{"compound": "gas-phase dissociative electron attachment e⁻ + GaMe(Me-amd) → Ga(Me-amd)⁻ (rearranged) + CH3", "system": "Me-amd: N,N'-dimethylacetamidinato", "method": "B2GP-PLYP-D3(BJ)//ωB97X-D3(BJ)", "remark": "not checked against measurements", "Eth (thermochemical, 0 K) [eV]": 1.50}
{"compound": "gas-phase dissociative ionization e⁻ + SiH2(SiMe3) → SiH(SiMe3) + H⁺ + 2 e⁻", "method": "ωB97M-V//ωB97X-D3(BJ)", "remark": "not checked against measurements", "Eth (thermochemical, 0 K) [eV]": 16.48}
{"compound": "gas-phase ion-pair formation e⁻ + ZrCpCl → ZrCp⁺ + Cl⁻ + e⁻", "method": "B2GP-PLYP-D3(BJ)//ωB97X-D3(BJ)", "remark": "not checked against measurements", "Eth (thermochemical, 0 K) [eV]": 7.56}
{"compound": "gas-phase electron-impact dissociative ionization e + InHF → InH⁺ + F + 2e", "method": "CCSD(T)//ωB97X-D3(BJ)", "remark": "not checked against measurements", "Eth (thermochemical, 0 K) [eV]": 11.59}
{"compound": "the gas-phase dissociative ionization e⁻ + nPrCOOH → nPr + HOCO⁺ + 2 e⁻", "system": "parent molecule: butyric acid", "method": "PBE0-D3(BJ)//ωB97X-D3(BJ)", "Eth (thermochemical, 0 K) [eV]": 12.00}
{"compound": "gas-phase ion-pair formation e⁻ + SnMe(NMe2)2 → SnMe(NMe2)⁺ + NMe2⁻ + e⁻", "method": "PBE0-D3(BJ)//ωB97X-D3(BJ)", "remark": "not checked against measurements", "Eth (thermochemical, 0 K) [eV]": 7.97}
{"compound": "the gas-phase dissociative ionization e⁻ + Si(CF3)3 → Si(CF3)2⁺ (rearranged) + CF3 + 2 e⁻", "method": "r²SCAN-D4//ωB97X-D3(BJ)", "remark": "not checked against measurements", "Eth (thermochemical, 0 K) [eV]": 9.88}
{"compound": "gas-phase dissociative ionization e⁻ + Si(OH)3(OMe) → Si(OH)3⁺ + OCH3 + 2 e⁻", "method": "CCSD(T)//ωB97X-D3(BJ)", "remark": "not checked against measurements", "Eth (thermochemical, 0 K) [eV]": 12.11}
{"compound": "dissociative (e,2e) reaction of gas-phase CF3CH2CF3 leading to neutral CF3CH2CF2 and the F⁺ ion", "system": "parent molecule: 1,1,1,3,3,3-hexafluoropropane", "method": "r²SCAN-D4//ωB97X-D3(BJ)", "Eth (thermochemical, 0 K) [eV]": 22.74}
{"compound": "gas-phase electron-impact dissociative ionization e + AlF2Br → AlF2⁺ + Br + 2e", "method": "r²SCAN-D4//ωB97X-D3(BJ)", "remark": "not checked against measurements", "Eth (thermochemical, 0 K) [eV]": 13.03}
{"compound": "SbS⁻ formation by electron attachment to gas-phase SbS2 with loss of a neutral sulfur atom", "method": "r²SCAN-D4//ωB97X-D3(BJ)", "remark": "not checked against measurements", "Eth (thermochemical, 0 K) [eV]": 0.86}
{"compound": "the gas-phase dissociative ionization e⁻ + VO(OiPr)2 → VO(OiPr)⁺ + OiPr + 2 e⁻", "method": "ωB97M-V//ωB97X-D3(BJ)", "remark": "not checked against measurements", "Eth (thermochemical, 0 K) [eV]": 11.86}
{"compound": "dissociative ionization of gaseous Ru(CO)3(PF3) to Ru(CO)2(PF3)⁺ + CO + 2e⁻ by electron impact", "method": "PBE0-D3(BJ)//ωB97X-D3(BJ)", "remark": "not checked against measurements", "Eth (thermochemical, 0 K) [eV]": 9.23}
{"compound": "the gas-phase ion-pair formation e⁻ + IrO2Cl → IrOCl⁺ + O⁻ + e⁻", "method": "ωB97M-V//ωB97X-D3(BJ)", "remark": "not checked against measurements; unsure, as CCSD(T) disagrees", "Eth (thermochemical, 0 K) [eV]": 13.16}
{"compound": "electron-attachment-induced NH2 loss from gas-phase HfF(NH2) giving HfF⁻", "method": "B2GP-PLYP-D3(BJ)//ωB97X-D3(BJ)", "remark": "not checked against measurements; the spin-orbit correction may lower a closed shell slightly too much", "Eth (thermochemical, 0 K) [eV]": 4.39}
{"compound": "gas-phase ion-pair formation e⁻ + InH(OtBu) → In(OtBu)⁺ + H⁻ + e⁻", "method": "CCSD(T)//ωB97X-D3(BJ)", "remark": "not checked against measurements", "Eth (thermochemical, 0 K) [eV]": 8.40}
{"compound": "the gas-phase dissociative ionization e⁻ + Hdmap → CH2NMe2⁺ + CH3CHOH + 2 e⁻", "system": "parent molecule: 1-dimethylamino-2-propanol", "method": "r²SCAN-D4//ωB97X-D3(BJ)", "Eth (thermochemical, 0 K) [eV]": 8.67}
{"compound": "dissociative ionization of gaseous CrO2(OH)2 to CrO2(OH)⁺ + OH + 2e⁻ by electron impact", "method": "PBE0-D3(BJ)//ωB97X-D3(BJ)", "remark": "not checked against measurements", "Eth (thermochemical, 0 K) [eV]": 13.65}
{"compound": "gas-phase dissociative electron attachment e⁻ + HfCp2F2 → HfCpF2⁻ + Cp", "method": "B2GP-PLYP-D3(BJ)//ωB97X-D3(BJ)", "remark": "not checked against measurements", "Eth (thermochemical, 0 K) [eV]": 3.60}
{"compound": "the gas-phase dissociative electron attachment e⁻ + AlMe2(OSiH3) → AlMe2⁻ + SiH3O", "method": "PBE0-D3(BJ)//ωB97X-D3(BJ)", "remark": "not checked against measurements", "Eth (thermochemical, 0 K) [eV]": 4.86}
{"compound": "RhO2 + O⁻ channel of DEA to gaseous RhO3", "method": "B2GP-PLYP-D3(BJ)//ωB97X-D3(BJ)", "remark": "not checked against measurements; the double hybrid and the other functionals disagree", "Eth (thermochemical, 0 K) [eV]": 0.33}
{"compound": "gas-phase dissociative electron attachment e⁻ + NiCp(allyl) → Ni(allyl)⁻ + Cp", "method": "r²SCAN-D4//ωB97X-D3(BJ)", "remark": "not checked against measurements", "Eth (thermochemical, 0 K) [eV]": 3.40}
{"compound": "electron-impact ion-pair formation from gas-phase AlF3(CO) giving AlF2(CO)⁺ and F⁻", "method": "CCSD(T)//ωB97X-D3(BJ)", "remark": "not checked against measurements", "Eth (thermochemical, 0 K) [eV]": 10.94}
{"compound": "electron-attachment-induced OCH2CF3 loss from gas-phase TiCl3(OCH2CF3) giving TiCl3⁻", "method": "r²SCAN-D4//ωB97X-D3(BJ)", "remark": "not checked against measurements", "Eth (thermochemical, 0 K) [eV]": 2.29}
{"compound": "electron-impact ion-pair formation from gas-phase MoCl2Br2 giving MoCl2Br⁺ and Br⁻", "method": "ωB97M-V//ωB97X-D3(BJ)", "remark": "not checked against measurements", "Eth (thermochemical, 0 K) [eV]": 8.40}
{"compound": "gas-phase dissociative ionization e⁻ + In(C5Me5) → In + C5Me5⁺ + 2 e⁻", "method": "ωB97M-V//ωB97X-D3(BJ)", "remark": "not checked against measurements", "Eth (thermochemical, 0 K) [eV]": 9.67}
{"compound": "gas-phase ion-pair formation e⁻ + GaMe2(OH2) → GaMe2⁻ + H2O⁺ + e⁻", "method": "PBE0-D3(BJ)//ωB97X-D3(BJ)", "remark": "not checked against measurements", "Eth (thermochemical, 0 K) [eV]": 11.80}
{"compound": "gas-phase dissociative ionization e⁻ + EtOH → CH2CH2OH + H⁺ + 2 e⁻", "system": "parent molecule: ethanol", "method": "ωB97M-V//ωB97X-D3(BJ)", "Eth (thermochemical, 0 K) [eV]": 17.76}
{"compound": "the gas-phase dissociative ionization e⁻ + SiH2Br2 → SiH2Br + Br⁺ + 2 e⁻", "method": "CCSD(T)//ωB97X-D3(BJ)", "remark": "not checked against measurements", "Eth (thermochemical, 0 K) [eV]": 15.58}
{"compound": "gas-phase dissociative electron attachment e⁻ + MgH(NMe2) → Mg(NMe2)⁻ + H", "method": "B2GP-PLYP-D3(BJ)//ωB97X-D3(BJ)", "remark": "not checked against measurements", "Eth (thermochemical, 0 K) [eV]": 1.77}
{"compound": "gas-phase electron-impact dissociative ionization e + PH(OH) → P(OH)⁺ + H + 2e", "method": "B2GP-PLYP-D3(BJ)//ωB97X-D3(BJ)", "remark": "not checked against measurements", "Eth (thermochemical, 0 K) [eV]": 11.43}
{"compound": "the gas-phase dissociative ionization e⁻ + ZnHEt → ZnEt⁺ + H + 2 e⁻", "method": "r²SCAN-D4//ωB97X-D3(BJ)", "remark": "not checked against measurements", "Eth (thermochemical, 0 K) [eV]": 10.31}